{"compound": "SnTi4PN2 (11-20)", "space_group": "P-6m2, no. 187", "system": "7.8 Å slab", "method": "rev-vdW-DF2", "remark": "doubtful: it includes the strain energy of another functional's geometry", "surface energy per unit area [J/m²]": 1.9}